Simulation summary

* ZrPtSe₃Te [P3m1, #156]: LDA+SOC (remark: doubtful: it includes the strain energy of another functional's geometry) formation energy -0.83 eV per atom
* CsCdZn₃As₃ [Pmm2, #25]: r²SCAN+rVV10 formation energy -0.36 eV per atom
* Zn6SeTe3S2 [C2]: DFT-LDA (remark: doubtful: it includes the strain energy of another functional's geometry) formation energy -0.27 eV per atom
* Zr2PtPdGa2 [P-6m2]: PET-OMAD-S (machine-learned potential) formation energy -0.86 eV per atom
* half-Heusler MgCuSb [F-43m, #216]: PET-OMat-S (machine-learned potential) formation energy -0.26 eV per atom
* Sc₂V₂O₇ [C2/m, #12]: SOGGA formation energy -2.93 eV per atom
* KNa2P [Fm-3m]: SevenNet-l3i5+D3(BJ) (machine-learned potential) formation energy -0.35 eV per atom
* LaAgZn₂ [R-3m, #166]: r²SCAN+SOC formation energy -0.26 eV per atom
* CdSn2I4Br2 [C2/m]: HSE (remark: doubtful: it includes the strain energy of another functional's geometry) formation energy -0.74 eV per atom
* ScHfIr2 [P4/mmm]: MS1 formation energy -0.97 eV per atom
* NaICl₂ [P6₃/mmc, #194]: SCAN+rVV10 (remark: doubtful: it includes the strain energy of another functional's geometry) formation energy -1.25 eV per atom
* CaSc₂O₄ [Cmcm, #63]: OFR2 (remark: doubtful: it includes the strain energy of another functional's geometry) formation energy -3.50 eV per atom
* Zr₂Hf₃Ir [R-3m, #166]: SevenNet-l3i5 (machine-learned potential) formation energy -0.28 eV per atom
* Y₂ZnAl₆ [C2/m, #12]: optPBE-vdW formation energy -0.41 eV per atom
* Ca₄Sn₂Se₅S [C2, #5]: DFT-LDA formation energy -1.56 eV per atom
* Sc₂GeSb [R-3m, #166]: MACE-MPA-0 (machine-learned potential) formation energy -0.74 eV per atom
* BaAs2Sb [C2/m]: revTPSS (remark: doubtful: it includes the strain energy of another functional's geometry) formation energy -0.64 eV per atom
* Ti₄Ta₄Se₃S [I4mm, #107]: r²SCAN (remark: doubtful: it includes the strain energy of another functional's geometry) formation energy -0.90 eV per atom
* LaZnGa₂Al₄ [P4/mmm, #123]: GGA-PBEsol formation energy -0.30 eV per atom
* CoN [F-43m]: PET-OMat-S (machine-learned potential) formation energy 0.05 eV per atom
* Hf3TeSe8 [R-3m]: DFT-LDA (remark: doubtful: it includes the strain energy of another functional's geometry) formation energy -0.96 eV per atom
* SrCuBi [P-6m2, #187]: PET-OMat-S (machine-learned potential) formation energy -0.46 eV per atom
* Ti₄InMgC₂ [P-6m2, #187]: SCAN formation energy -0.70 eV per atom
* In₂Ga₂AlP₅ [R3m, #160]: PET-MAD-S 1.6 (machine-learned potential) formation energy -0.47 eV per atom